Compound, Case, Theory, Remark, Result
"Al2O3(0001) (α phase, clean surface)", "C atom (bonded to 3 H and C; C-C 1.54 Å) of intact adsorbed Ta(NtBu)(NEt2)3, surface coverage 0.73 nm⁻²", r²SCAN+rVV10, "partly dissociated, with a bond stretched by over 18%", C-H bond length (min) 1.09 Å; longest C-H bond distance 1.11 Å; height h above the top non-H atom of the adsorbate-free slab 2.6 Å
amorphous Ta2O5 surface at a coverage of 4.7 OH per nm², "C atom (in C9H24N3Zr; bonded to 3 H and N; one of 3 alike) of the adsorbed product of the step O-H* + Zr(NEtMe)4 → O-Zr(NEtMe)3* + HNEtMe, surface coverage 0.79 nm⁻²", r²SCAN+rVV10, "one small patch, and a learned potential made the glass; the surface is metastable, as it has a lower form; the product may have lower forms", C-H bond length (min) 1.09 Å; longest C-H bond distance 1.10 Å; internuclear distance of the carbon-nitrogen bond 1.45 Å; height h above the top non-H atom of the adsorbate-free slab 1.8 Å
bare 4H-SiC(11-20), "C atom (in CH3O; bonded to 3 H and O) of reacted MeOH (split into CH3O (on Si) and H (on C)), surface coverage 0.93 nm⁻²", r²SCAN+rVV10, other products may be lower, C-H bond length (min) 1.09 Å; longest C-H bond distance 1.10 Å; internuclear distance of the carbon-oxygen bond 1.42 Å; height h above the top non-H atom of the adsorbate-free slab 2.3 Å
hydroxylated (010) surface of β-Ga2O3 with OH densities of 5.8 nm⁻² (terminal) and 5.8 nm⁻² (bridging), "C atom (in C4H12N2Sn; bonded to 3 H and N; one of 4 alike) of the adsorbed product of the step O-H* + O-Sn(NMe2)3* → (O)2Sn(NMe2)2* + HNMe2 (earlier: Sn(NMe2)4 binds at O-H and loses NMe2 as HNMe2), surface coverage 0.73 nm⁻²", r²SCAN+rVV10, the product may have lower forms, C-H bond length (min) 1.10 Å; longest C-H bond distance 1.11 Å; internuclear distance of the carbon-nitrogen bond 1.45 Å; height h above the top non-H atom of the adsorbate-free slab 1.0 Å
clean TiN(100) slab, "C atom (in CH3In; bonded to 3 H and In) of the adsorbed product of the step InMe2* → InMe* + Me* (earlier: InMe3 dissociates at its bond to Me), surface coverage 0.86 nm⁻²", r²SCAN+rVV10, the program warned about the relaxation's electronic state; the product may have lower forms, C-H bond length (min) 1.09 Å; longest C-H bond distance 1.10 Å; internuclear distance of the carbon-indium bond 2.25 Å; height h above the top non-H atom of the adsorbate-free slab 2.7 Å
amorphous InGaZnO4 surface at a coverage of 6.9 OH per nm², "C atom (in C4H12HfN2; bonded to 3 H and N; one of 4 alike) of the adsorbed product of the step O-H* + O-Hf(NMe2)3* → (O)2Hf(NMe2)2* + HNMe2 (earlier: Hf(NMe2)4 binds at O-H and loses NMe2 as HNMe2), surface coverage 0.86 nm⁻²", r²SCAN+rVV10, "one small patch, and a learned potential made the glass; the surface is metastable, as it has a lower form; the product may have lower forms", C-H bond length (min) 1.09 Å; longest C-H bond distance 1.10 Å; internuclear distance of the carbon-nitrogen bond 1.45 Å; height h above the top non-H atom of the adsorbate-free slab 1.4 Å
adsorbate-free Cu(111), "C atom (bonded to 2 H and 2 C) of intact adsorbed (3-dimethylaminopropyl)dimethylindium, surface coverage 1.14 nm⁻²", r²SCAN+rVV10, "partly dissociated, with a bond stretched by over 18%; at best metastable, as a reacted form is lower", C-H bond length (min) 1.09 Å; longest C-H bond distance 1.12 Å; smallest bonded C–C distance 1.51 Å; length of the longest carbon–carbon bond 1.52 Å; height h above the top non-H atom of the adsorbate-free slab 3.0 Å
bare (0001) β-Si3N4, "C atom (in C2H6N; bonded to 3 H and N; 1.7 Å above the adsorbate-free surface's top heavy atom) of reacted Ti(NMe2)4 (split into C6H18N3Ti (on N and Si) and C2H6N (on Si)), surface coverage 0.67 nm⁻²", r²SCAN+rVV10, "the surface is metastable, as it has a lower form; other products may be lower", C-H bond length (min) 1.08 Å; longest C-H bond distance 1.10 Å; internuclear distance of the carbon-nitrogen bond 1.47 Å